Simulation summary

formula  case  functional  remark  result
initially bare Si(100), with buckled dimers (p(2×2)), after adding 13.5 F per nm²  one impact of a neutral 50 eV Ar atom, incident along the normal, on a line that passes 1.99 Å from F 0.9 Å above the top and 1.23 Å from F 0.2 Å below the top, slab at 0 K, depths below the host's highest atom, negative above it  r2SCAN molecular dynamics  one trajectory, not a mean  ΔE_pot at 22.5 fs 8.64 eV; ΔE_pot at 27.5 fs 6.39 eV; ΔE_pot at 83.5 fs 27.32 eV; ΔE_pot at 226.3 fs 23.34 eV; ΔE_pot at 445.3 fs 20.04 eV; ΔE_pot at 697.3 fs 14.10 eV
fluorinated monoclinic HfO2(-111) at a coverage of 18.3 F nm⁻²  one impact of a neutral 50 eV Kr atom, normal incidence, aim point 0.1 Å from the highest-lying Hf, line–atom distances 0.54 Å (F, 1.8 Å above top) and 0.10 Å (Hf, at top), 0 K slab, depth = distance below the highest host atom, negative when above  r2SCAN molecular dynamics  one trajectory, not a mean  ΔE_pot at 226.6 fs 24.25 eV; ΔE_pot at 433.5 fs 17.32 eV